DFT results

Formula  Symmetry  System  Method  Surface formation energy [J m⁻²]
FeCo3Ga2  P4/mmm  (101) surface, 10.8 Å film  PET-OMat-S (machine-learned potential)  2.2